First-principles data

At the rev-vdW-DF2 level, Co2N (Pnnm, orthorhombic) shows a calculated band gap of 0.00 eV.

According to GW (G0W0@r2SCAN), Cd3Zn4Se7 (R3m, rhombohedral) (under biaxial strain of +2% in the (0001) plane) has a calculated band gap of 1.65 eV.